First-principles data

1. monoclinic CaAu2GeS2Se2 (space group C2): DFT (r2SCAN) CBM effective mass 0.33 m_e